Computed values

Ti5Ru4Zn (space group P4/mmm), (101) surface, 9.0 Å film / PET-OMat-S (machine-learned potential) / surface energy σ 2.6 J/m^2
Sn2AuPd8 (space group Immm), (001)-oriented surface, 17.9 Å thick layer / r²SCAN / surface energy σ 1.5 J/m^2
FeSc4Te (space group C2/c), (010)-oriented surface, 12.1 Å thick layer / HISS (remark: doubtful: it includes the strain energy of another functional's geometry) / surface energy σ 0.7 J/m^2
Ni2PtFeMn2 (space group P4mm), (110)-oriented surface, 7.7 Å thick layer / HSE (remark: doubtful: it includes the strain energy of another functional's geometry) / surface energy σ 1.8 J/m^2
MgSi2O5 (space group Cmcm), (001)-oriented surface, 19.2 Å thick layer / HSE / surface energy σ 0.8 J/m^2
CoScBN (space group P4/nmm), (100)-oriented surface, 4.9 Å thick layer / r²SCAN / surface energy σ 2.7 J/m^2
MgCd4O5 (space group I-4), (100) surface, 7.8 Å film / GGA-PBEsol / surface energy σ 1.5 J/m^2
W2La3N6 (space group I4/mmm), (101)-oriented surface, 3.9 Å thick layer / GGA-PBEsol / surface energy σ 1.5 J/m^2
Ni2HfAs2 (space group P-3m1), (11-20)-oriented surface, 5.9 Å thick layer / MS1 (remark: doubtful: it includes the strain energy of another functional's geometry) / surface energy σ 1.4 J/m^2
AlFeMn (space group P4/nmm), (110)-oriented surface, 7.9 Å thick layer / r²SCAN (remark: doubtful: the cell isn't fully relaxed) / surface energy σ 2.2 J/m^2
CoPt (space group R3m), (11-20) surface, 6.7 Å film / r2SCAN+rVV10 (remark: doubtful: it includes the strain energy of another functional's geometry) / surface energy σ 2.4 J/m^2
Sn4Au2PdCo (space group C2/m), (010)-oriented surface, 4.1 Å thick layer / HSE (remark: doubtful: it includes the strain energy of another functional's geometry) / surface energy σ 0.9 J/m^2
Fe3C-type Pt3Si, (001)-oriented surface, 8.3 Å thick layer / HSE (remark: doubtful: it includes the strain energy of another functional's geometry) / surface energy σ 1.8 J/m^2
V2TiC2 (space group Immm), (010)-oriented surface, 6.0 Å thick layer / HISS (remark: doubtful: it includes the strain energy of another functional's geometry) / surface energy σ 2.5 J/m^2
Pd2RuHf3 (space group P4/mmm), (110)-oriented surface, 9.0 Å thick layer / r2SCAN+SOC (remark: doubtful: it includes the strain energy of another functional's geometry) / surface energy σ 1.7 J/m^2
Pd2SrSb (space group Pnma), (100)-oriented surface, 11.6 Å thick layer / LDA (remark: doubtful: it includes the strain energy of another functional's geometry) / surface energy σ 1.3 J/m^2
Ni2Cr (space group I4/mmm), (001)-oriented surface, 21.3 Å thick layer / r²SCAN / surface energy σ 2.5 J/m^2
Au4Ti (space group I4/m), (101)-oriented surface, 13.5 Å thick layer / r²SCAN / surface energy σ 1.5 J/m^2
orthorhombic perovskite VCaO3, (100)-oriented surface, 5.3 Å thick layer / HSE (remark: doubtful: it includes the strain energy of another functional's geometry) / surface energy σ 0.9 J/m^2
NaCl-type AmP, (110)-oriented surface, 6.0 Å thick layer / r²SCAN / surface energy σ 1.3 J/m^2
CuSrS2 (space group Cmcm), (001)-oriented surface, 4.5 Å thick layer / r²SCAN / surface energy σ 0.6 J/m^2
Y4CoAg (space group C2/c), (100) surface, 8.1 Å film / MACE-MPA-0 (machine-learned potential) (remark: doubtful: the cells may differ in a second way, such as a distortion that only some of them made, so their differences needn't come from the stated change) / surface energy σ 0.8 J/m^2
InAl3P2As2 (space group R3m), (11-20) surface, 6.0 Å film / rev-vdW-DF2 (remark: doubtful: it includes the strain energy of another functional's geometry) / surface energy σ 0.9 J/m^2
GaTi (space group I4_1/amd), (001)-oriented surface, 4.8 Å thick layer / CHGNet 0.3.0 (machine-learned potential) / surface energy σ 1.2 J/m^2
CrSrF6 (space group R-3m), (11-20)-oriented surface, 3.6 Å thick layer / r²SCAN (remark: doubtful: the reference from which the result counts may be unsound) / surface energy σ 0.2 J/m^2
Pt3Mg5 (space group I4/mcm), (101)-oriented surface, 11.7 Å thick layer / r2SCAN+SOC (remark: doubtful: it includes the strain energy of another functional's geometry) / surface energy σ 1.1 J/m^2
AlW4Se8 (space group F-43m), (001)-oriented surface, 15.2 Å thick layer / r²SCAN / surface energy σ 0.3 J/m^2
MoFe2Pt3 (space group P4/mmm), (110) surface, 3.8 Å film / LDA (remark: doubtful: it includes the strain energy of another functional's geometry) / surface energy σ 3.0 J/m^2
Au3Sr (space group R-3m), (11-20)-oriented surface, 4.7 Å thick layer / HSE (remark: doubtful: it includes the strain energy of another functional's geometry) / surface energy σ 0.7 J/m^2
Ga4PdSc5 (space group P4/mmm), (101)-oriented surface, 13.0 Å thick layer / r²SCAN / surface energy σ 1.6 J/m^2
Al2CuAsSe2 (space group I-4m2), (100)-oriented surface, 9.9 Å thick layer / PET-OMat-S (machine-learned potential) / surface energy σ 0.5 J/m^2
AlCuCa (space group Pnma), (100)-oriented surface, 10.5 Å thick layer / PET-OMat-S (machine-learned potential) / surface energy σ 1.0 J/m^2